crystal, symmetry, system, method, remark, result
Ca2Co2SiN, No. 71, -, PBEsol, -, cell volume per atom 16.2 Å3/atom
Rb2LaOsO6 (rubidium lanthanum osmium oxide), No. 225, "(110) surface, 6.0 Å thick layer", HSE12s, -, computed VBM–CBM gap 0.00 eV
InGa4Al3Sb8 (indium gallium aluminum antimonide), No. 8, "Se at the Sb position (Se_Sb) (site 2 of 8), site fraction 1/24", r²SCAN+SOC, doubtful: it includes the strain energy of another functional's geometry, substitution energy -0.37 eV
HfPtGe (hafnium platinum germanide), No. 157, "neutral vacant Hf site (Va_Hf), 27-atom cell, chemical potentials of the pure elements", HSE06, doubtful: it includes the strain energy of another functional's geometry, formation energy E_f 2.67 eV